Computed values

crystal, system, theory, remark, QCC C_Q for In-115 [MHz]
"indium zinc oxide (amorphous, 2 In per 1 Zn)", "In atom (bonded to 5 O; to 6 O without the defect; 2.02 Å from the defect) at an O vacancy (charge +2; the missing O was bonded to 3 In; nearest metals In at 2.0 Å, In at 2.3 Å, Zn at 3.3 Å, In at 3.3 Å and In at 3.6 Å)", HSE06 on r2SCAN geometries, "such values missed their lab check, which had only other elements; a learned potential made the glass; the structure isn't a minimum in HSE06; includes a lasting rearrangement of the glass", 360